Calculated properties

Al-Li compound Al<sub>3</sub>Li (Pm-3m), Li on Al's site paired with one Al vacancy
functional: RPBE
remark: not checked against measurements
binding energy (positive if they attract) (Al vacancy and Li on Al's site): 0.06 eV

HCl on Cl-precovered Mo(321) (9.0 Cl/nm²), 1.11 nm² cell
functional: r²SCAN+rVV10//rev-vdW-DF2
remark: the same calculation in rev-vdW-DF2 missed its lab check on clean surfaces
adsorption energy (negative if bound): -0.23 eV

amorphous In-Ga-Zn oxide (In:Ga:Zn = 1:1:4), O atom (bonded to 1 In and 3 Zn; 3.02 Å from the defect) at interstitial H (charge -1; as H on metal; nearest metals Zn at 1.7 Å, In at 1.9 Å, Zn at 2.5 Å, In at 2.9 Å and Zn at 3.2 Å)
functional: r2SCAN meta-GGA
remark: such values missed their lab check; a learned potential made the glass; usually not the lowest form at this charge
quadrupole coupling C_Q of ¹⁷O: -2.00 MHz
field-gradient asymmetry η: 0.53

clean tungsten (110) surface, trimethylaluminium adsorbed on a full inhibitor layer of butanethiol (bound by BuSH → C4H9* + S* + ½ H2; 2.7 per nm²), less one molecule per cell,, 1.48 nm² cell, gas at 10 Pa
functional: transition-state theory on rev-vdW-DF2//r²SCAN+rVV10
remark: not checked against measurements; with estimated vibrations
log10 of the equilibrium fractional coverage by the intact molecule, ignoring reactions (250 °C): -0.1

rhombohedral germanium(II) telluride, C atom occupying a Te lattice site (C<sub>Te</sub>)
functional: HSE06 + a hydrogenic model with r²SCAN's band mass
remark: spin-orbit coupling matters here, and is left out; this method missed its lab check
transition level above valence band (0/-1): 0.00 eV
transition level below conduction band (0/-1): 0.72 eV
transition level above valence band (-1/-2): 0.00 eV
transition level below conduction band (-1/-2): 0.72 eV

gaseous LaF, name: lanthanum monofluoride
functional: PBE0-D3(BJ)//ωB97X-D3(BJ)
adiabatic ionization energy: 5.55 eV

zinc blende Si<sub>0.5</sub>Ge<sub>0.5</sub> (F-43m), S atom occupying a Si lattice site (S<sub>Si</sub>), an ordered alloy, charge +2, atom: Ge with 3 Si at 2.41 Å and 1 S at 2.51 Å, 2.5 Å from the defect
functional: HSE06 ΔSCF on r²SCAN geometries
remark: such values missed their lab check; one k-point can split like atoms by about 0.3 eV
core-level Ge 2p binding-energy shift (relative to the perfect crystal): 1.31 eV

polar o-Hf<sub>0.5</sub>Zr<sub>0.5</sub>O<sub>2</sub> co-doped on the cation sublattice with Al (3.12%) and Ta (3.12%), stress-free, one quasi-random Hf15Zr15AlTaO64 cell, uniform polarization reversal through the tetragonal structure
functional: HSE06 on r²SCAN+rVV10 geometries
calculated band gap (at the transition state): 5.6 eV